compound  symmetry  case  functional  remark  isotropic hfcc a(³¹P) [MHz]  b(³¹P) (A∥ = a + 2b) [MHz]
zinc-blende indium phosphide  -  P vacancy neighboring a H interstitial defect, charge +1, spin 1/2, about Cs symmetry, nucleus: P with 4 In at 2.55 to 2.56 Å, 6.46 Å from the atom with the most spin, mean of 2 alike  PBEsol on HSE06 geometries  this charge is never the stable one; the isotropic part lacks core polarization; in a test radical the isotropic part was over 25% off the all-electron value  49.9  5.15
zinc-blende gallium phosphide  -  Sn atom occupying a P lattice site, charge 0, spin 1/2, about C1 symmetry, nucleus: P with 4 Ga at 2.33 to 2.37 Å, 3.97 Å from the atom with the most spin  DD-PBE0 on HSE06 geometries  the isotropic part lacks core polarization  19.3  13.2
4H-silicon carbide  P63mc, hexagonal  P atom occupying a C lattice site neighboring a vanadium atom occupying a Si lattice site, 4H polytype, charge +1, spin 1/2, on the quasi-cubic site of C and the quasi-cubic site of Si, about Cs symmetry, nucleus: P with 3 Si at 2.17 Å and 1 V at 2.31 Å, part of the defect, 2.31 Å from the atom with the most spin  HSE  the isotropic part lacks core polarization  -81.9  -3.20